1. tetragonal Mn-Co-Pd-Ni compound MnCoPd3Ni3 (space group P-4m2): SevenNet-l3i5 (machine-learned potential) elastic constant C44 88.82 GPa, Poisson's ratio (Hill average) 0.336, longitudinal speed of sound in a polycrystal 5.213 km/s, transverse speed of sound in a polycrystal 2.592 km/s, elastic Debye temperature 368.9 K